Calculated properties

[ωB97M-V/C-PCM//B3LYP-D4 with no outer waters and a literature proton hydration energy] the aqueous equilibrium [Sr(NO3)(H2O)8]⁺ ⇌ [Sr(NO3)(OH)(H2O)6] + H2O + H⁺, ligand, in any protonation state: nitrate (remark: the same calculation in ωB97M-V/SMD missed its lab check): pKa at 25 °C = 16.3